hybrid DFT (HSE06) run on Ca2RhIn3 [R-3m], Sr substituting for Ca, 1 in 8 (remark: doubtful: it includes the strain energy of another functional's geometry) finished: substitution energy = 0.24 eV
DFT (r2SCAN) run on CdZn2Se3 [Cc], P substituting for Se (site 3 of 3), 1 in 18 finished: substitution energy = 2.27 eV
optB88-vdW run on full-Heusler HfNi2Sn [Fm-3m], tantalum replacing hafnium, substituted fraction x = 1/8 (remark: doubtful: it includes the strain energy of another functional's geometry) finished: substitution energy = 1.19 eV
WC run on indium monoantimonide-IV [Cmcm], niobium replacing indium (site 1 of 2), substituted fraction x = 1/12 (remark: doubtful: it includes the strain energy of another functional's geometry) finished: substitution energy = 1.35 eV